Calculated properties

At the DD-PBE0 level, self-trapped holes (a peroxide at charge +2) in amorphous In-Ga-Zn oxide (In:Ga:Zn = 4:1:1) (on atoms within a few Å of an O site at the top of the valence band, originally bonded to Zn at 1.98 Å, In at 2.05 Å, In at 2.13 Å) (remark: a learned potential made the glass; not checked against measurements, and a related check on crystals missed; a single hole may be bound too weakly; one site in one model) shows an effective correlation energy U of -1.61 eV.

At the HSE level, interstitial O in non-crystalline In-Ga oxide of metal ratio In:Ga = 1:2 (at a site where it rests at charge 0 as a peroxide ion, with O bonded to Ga at 1.95 Å, In at 2.31 Å, In at 2.54 Å, and O bonded to In at 2.19 Å, In at 2.22 Å, In at 2.49 Å) (remark: a learned potential made the glass; not checked against measurements, and a related check on crystals missed; a single hole may be bound too weakly; one site in one model) shows an effective correlation energy U of 0.14 eV.

According to HSE06 (relaxed in HSE06), interstitial O in amorphous In-Ga-Zn oxide (In:Ga:Zn = 3:2:1) (at a site where it rests at charge 0 as a peroxide ion, with O bonded to Ga at 1.91 Å, In at 2.16 Å, and O bonded to Zn at 1.98 Å, Ga at 2.01 Å) (remark: a learned potential made the glass; not checked against measurements, and a related check on crystals missed; one site in one model) has an effective correlation energy U of -1.03 eV.

According to DD-PBE0, the N_O defect in amorphous InGaZnO₄ (O site originally coordinated by Zn (1.96 Å) and two In (2.03 and 2.08 Å)) (remark: a learned potential made the glass; not checked against measurements, and a related check on crystals missed; a single hole may be bound too weakly; one site in one model) has an effective correlation energy U of 1.36 eV.

According to HSE, N_O in amorphous Ga-Zn oxide (Ga:Zn = 1:2) (O site originally coordinated by Ga (1.87 Å) and three Zn (1.99, 2.20 and 2.21 Å)) (remark: a learned potential made the glass; not checked against measurements, and a related check on crystals missed; a single hole may be bound too weakly; one site in one model) has an effective correlation energy U of 0.68 eV.

According to TASK, a Si dangling bond (backed by three N) near the interface of SiO2 on Si3N4 (model 2) (2.3 Å into the amorphous Si3N4 from interface 1) (remark: one site in one model; the same calculation in HSE06 missed its lab check) has an effective correlation energy U (charge 0) of 1.62 eV.

According to HSE06 (relaxed in HSE06), N_O in amorphous Ga-Zn oxide (Ga:Zn = 5:1) (O site, d(Ga–O) = 1.80, 1.83 Å and d(Zn–O) = 2.03 Å in the defect-free cell) (remark: a learned potential made the glass; not checked against measurements, and a related check on crystals missed; one site in one model) has an effective correlation energy U of -0.13 eV.

According to DD-PBE0, (O₂)_i in amorphous In–Ga–Zn–O (In:Ga:Zn = 1:3:6) (void-edge site that at charge 0 holds triplet O₂ bound end-on to Zn, O–Zn = 2.32 Å, distal O not bonded to a metal) (remark: a learned potential made the glass; not checked against measurements, and a related check on crystals missed; one site in one model; includes a lasting rearrangement of the glass) has an effective correlation energy U of 0.50 eV.

At the DD-PBE0 level, N_O in amorphous In-Ga oxide (In:Ga = 2:1) (on a fourfold-coordinated O site with Ga (1.92, 1.93 Å) and In (2.12, 2.17 Å) neighbors in the defect-free host) (remark: a learned potential made the glass; not checked against measurements, and a related check on crystals missed; a single hole may be bound too weakly; one site in one model) shows an effective correlation energy U of -0.58 eV.

At the HSE06 (relaxed in HSE06) level, oxygen interstitial (O_i) in a-In-Ga-Zn-O with In:Ga:Zn = 5:1:3 (per-site values, averaged) (remark: a learned potential made the glass; not checked against measurements, and a related check on crystals missed) shows an effective correlation energy U of -0.59 eV.

According to TASK, near-interfacial O_i defect in an a-HfO₂/a-In₃GaZn₂O₈ stack (5.8 Å into the amorphous In3GaZn2O8 from interface 2, bonded to 1 O at charge +2, bonded to 1 Ga + 2 In + 1 Zn at charge -2) (remark: one site in one model; the defect moves or rebonds away from this site; not converged with the cell's size; the same calculation in HSE06 missed its lab check) has an effective correlation energy U (charge 0) of 1.36 eV and an effective correlation energy U (charge -1) of -0.30 eV.

At the HSE level, a three-coordinated Si dangling-bond site (neighbours: two Si, one O) near the interface of La-doped HfO₂/SiO₂ on a Si(001) substrate (0.4 Å inside the Si from interface 4, where its bottom (001) surface meets SiO₂) (remark: one site in one model; this method failed its lab check) shows an effective correlation energy U (charge 0) of 0.88 eV.

At the HISS level, the N_O defect in amorphous Ga₂O₃ (at the position of a host O atom formerly bound to Ga (1.86 Å), Ga (1.89 Å) and Ga (1.96 Å)) (remark: a learned potential made the glass; not checked against measurements, and a related check on crystals missed; a single hole may be bound too weakly; one site in one model) shows an effective correlation energy U of 0.39 eV.

According to HSE, oxygen interstitial (O_i) in a-In-Ga-Zn-O with In:Ga:Zn = 1:3:2 (site hosting a peroxide anion at net defect charge 0, cation–O distances 1.87 Å (Ga) and 2.03 Å (Zn) for one atom, 2.13 Å (Zn) and 2.20 Å (In) for the other) (remark: a learned potential made the glass; not checked against measurements, and a related check on crystals missed; a single hole may be bound too weakly; one site in one model; includes a lasting rearrangement of the glass) has an effective correlation energy U of -0.83 eV.

According to HSE, N on O's site in amorphous In-Ga-Zn oxide (In:Ga:Zn = 1:1:2) (mean over 3 sites with 1 In + 1 Ga + 2 Zn around the replaced O) (remark: a learned potential made the glass; not checked against measurements, and a related check on crystals missed; a single hole may be bound too weakly) has an effective correlation energy U of -0.08 eV.

At the TASK level, a Si dangling bond (backed by three Si, a centre of the Pb family) near the interface of SiO₂ on (001)-oriented Si (structure model 2) (Si side of interface 2, d = 1.3 Å) (remark: one site in one model; the same calculation in HSE06 failed its lab check) shows an effective correlation energy U (charge 0) of 1.06 eV.